Calculations on an In atom (bonded to 5 O; 3.72 Å from the defect) at an O vacancy holding two H (charge +2; as one H on metal and a hydroxyl; the missing O was bonded to 4 In; nearest metals In at 1.9 Å, In at 2.0 Å, In at 2.4 Å, In at 2.6 Å and In at 3.3 Å) in a-In-Zn-O (cation ratio In:Zn = 2:1) with DFT (r2SCAN) (remark: such values missed their lab check, which had only other elements; a learned potential made the glass; includes a lasting rearrangement of the glass) yield a ¹¹⁵In NMR quadrupolar coupling parameter C_Q of -170 MHz and an EFG tensor asymmetry of 0.53.
With LAK on r2SCAN geometries, we obtain for an In atom (bonded to 6 O; 3.98 Å from the defect) at interstitial H (charge -1; as H on metal; nearest metals In at 1.8 Å, In at 2.1 Å, In at 2.8 Å, In at 2.9 Å and In at 3.5 Å) in a-In-Ga-O (cation ratio In:Ga = 3:1) (remark: such values missed their lab check, which had only other elements; a learned potential made the glass; usually not the lowest form at this charge) a ¹¹⁵In NMR quadrupolar coupling parameter C_Q of 182 MHz.
Calculations on an In atom (bonded to 6 O; 3.80 Å from the defect) at an O vacancy with one H 2.4 Å away (charge -1; as H on metal; the missing O was bonded to 1 In and 2 Zn; the metals nearest to the vacant site are Zn at 1.5 Å, Zn at 1.6 Å, In at 2.4 Å, Zn at 2.8 Å and Zn at 2.9 Å) in amorphous In-Ga-Zn-O (In:Ga:Zn = 5:1:6) with LAK on r2SCAN geometries (remark: such values missed their lab check, which had only other elements; a learned potential made the glass; it may ionize in a larger cell; metals trap two of the electrons, and in HSE06 such forms are almost never as stable as charge +1) yield a ¹¹⁵In NMR quadrupolar coupling parameter C_Q of 132 MHz.
With HSE06 on r2SCAN geometries, we obtain for an In atom (bonded to 5 O; 2.31 Å from the defect) at an O vacancy (charge +2; the missing O was bonded to 3 In and 1 Zn; nearest metals In at 2.2 Å, In at 2.3 Å, Zn at 2.7 Å, In at 2.7 Å and In at 3.4 Å) in amorphous In-Zn oxide (In:Zn = 5:1) (remark: such values missed their lab check, which had only other elements; a learned potential made the glass) a ¹¹⁵In NMR quadrupolar coupling parameter C_Q of 129 MHz.